Compound	Method	Remark	per-path rate constant for hopping in the lowest-barrier direction at 25 °C [s⁻¹]	per-path rate constant for hopping in the lowest-barrier direction at 100 °C [s⁻¹]	per-path rate constant for hopping in the lowest-barrier direction at 250 °C [s⁻¹]	per-path rate constant for hopping in the lowest-barrier direction at 400 °C [s⁻¹]
single adsorbed molybdenum atom on (100)-oriented copper strained 3% in biaxial tension	transition-state theory on PBEsol with r²SCAN+rVV10's prefactor	not checked against measurements	45	6600	2e+06	4.6e+07